Calculations on YPt2B2C (I4/mmm) with PET-OMat-S (machine-learned potential) yield an enthalpy of formation of -0.66 eV per atom.
With GGA-PBEsol, we obtain for hexagonal Al₃AgLa₃Ge₂ (P6̄2m) an enthalpy of formation of -0.62 eV per atom.
Calculations on Ca3ZnSn2 (P4/mmm) with r²SCAN yield an enthalpy of formation of -0.54 eV per atom.
Calculations on trigonal Cd₂KRbSb₂ (P3̄m1) with optB88-vdW (remark: doubtful: it includes the strain energy of another functional's geometry) yield an enthalpy of formation of -0.45 eV per atom.
With r²SCAN, we obtain for tetragonal V₂TaZrGe₂ (P4mm) an enthalpy of formation of -0.59 eV per atom.
With LDA, we obtain for LiAgGa2Se4 (I-4) an enthalpy of formation of -0.65 eV per atom.
Calculations on ZrTi2Pd3Zn6 (Imm2) with SevenNet-0 (machine-learned potential) yield an enthalpy of formation of -0.44 eV per atom.
With mBEEF, we obtain for hexagonal lithium aluminum disulfide (LiAlS₂) (P6₃/mmc) an enthalpy of formation of -1.21 eV per atom.
With r²SCAN, we obtain for BaCa2PBi (P4mm) an enthalpy of formation of -1.18 eV per atom.
Calculations on hexagonal CuLuO₂ (P6₃/mmc) with r²SCAN yield an enthalpy of formation of -2.60 eV per atom.
With r²SCAN, we obtain for tetragonal Al₆GaAs₇ (I4̄m2) an enthalpy of formation of -0.61 eV per atom.
Calculations on In2S2Se (I41md) with HSE06 yield an enthalpy of formation of -0.64 eV per atom.